Q: What does r2SCAN give for K3TiCl6 [R-3]?
A: The magnetic moment is 0.10 μ_B/atom.

Q: What does PBEsol give for the (110) surface of TiCoNiGa [F-43m] (8.2 Å film)?
A: The magnetic moment is 0.00 μ_B/atom.

Task: estimate the r2SCAN+D3(BJ) result for monoclinic CrTe2I [C2/m].
Answer: magnetic moment 0.75 μ_B/atom

Task: estimate the PBEsol result for a (100)-oriented surface of tetragonal Mo-Fe-Rh-Ni compound MoFeRhNi [I-4m2] (3.6 Å film).
Answer: magnetic moment 0.60 μ_B/atom

Q: What does r2SCAN give for a thin (0001)-oriented layer of Pd-Ni compound Pd3Ni (about 9 Å thick, with Co for the outermost Pd)?
A: The magnetic moment is 1.11 μ_B/atom.

Q: What does r2SCAN+rVV10 give for rhombohedral Co-Ni-Al compound CoNiAl6 [R3m]?
A: The magnetic moment is 0.25 μ_B/atom.

Q: What does r2SCAN give for the (11-20) surface of Ba2PtNi [R3m] (8.6 Å film)?
A: The magnetic moment is 0.13 μ_B/atom.

Q: What does r2SCAN+rVV10 give for a (110)-oriented surface of cubic Ti-Mn-Ir-Zn compound TiMnIrZn [F-43m] (4.2 Å film) (remark: doubtful)?
A: The magnetic moment is 0.73 μ_B/atom.

Q: What does PBEsol give for rhombohedral Co-Pt-Cu compound CoPt2Cu2 [R3m]?
A: The magnetic moment is 0.39 μ_B/atom.

Task: estimate the PBEsol result for tetragonal YTiGe (yttrium titanium germanide) [I4/mmm].
Answer: magnetic moment 0.44 μ_B/atom

Task: estimate the PBEsol result for B2 SmTl.
Answer: magnetic moment 2.97 μ_B/atom

Task: estimate the BLYP result for a (100)-oriented surface of monoclinic Co-Pt compound Co2Pt [C2/m] (15.4 Å film).
Answer: magnetic moment 1.29 μ_B/atom

Task: estimate the HISS result for a (001)-oriented surface of monoclinic NaVF4 (sodium vanadium fluoride) [P21/c] (11.0 Å film).
Answer: magnetic moment 0.33 μ_B/atom

Task: estimate the r2SCAN+SOC result for trigonal Fe2Te (iron telluride) [P-3m1].
Answer: magnetic moment 1.75 μ_B/atom

Task: estimate the r2SCAN+rVV10 result for a nanosheet of monoclinic CrAlSe3 (chromium aluminum selenide) [P21/m] (1 layer).
Answer: magnetic moment 0.60 μ_B/atom

Task: estimate the PBEsol result for a (100) film of SrCo2Ga2 (about 10 Å thick, with Cd for the outermost Ga).
Answer: magnetic moment 0.13 μ_B/atom